{"formula": "bare Ir(111)", "case": "Ir atom (bonded to 6 O) of intact adsorbed Ir(acac)3, coverage 0.63 per nm²", "xc": "PBEsol ΔSCF on r2SCAN+rVV10 geometries", "remark": "not checked against measurements; less sure for a transition metal in a compound", "core-level Ir 4f7/2 binding-energy shift (relative to Ir bonded to 6 O in gaseous Ir(acac)3, after adding the adsorbate-free surface's work function) [eV]": 0.11}